Computed values

Calculations on a single Zn adatom on monolayer h-BN with transition-state theory on HSE06//r2SCAN+rVV10 (remark: the same calculation in r2SCAN+rVV10 missed its lab check on barriers; a barrier under about 0.01 eV isn't resolved; the prefactor is assumed, and may be tenfold off; only a scale, as the barrier is under 3 kT) yield a rate per path of hopping in the easiest direction (25 °C) of 5.5e+12 s⁻¹, a rate per path of hopping in the easiest direction (100 °C) of 7.1e+12 s⁻¹, a rate per path of hopping in the easiest direction (250 °C) of 1e+13 s⁻¹ and a rate per path of hopping in the easiest direction (400 °C) of 1.3e+13 s⁻¹.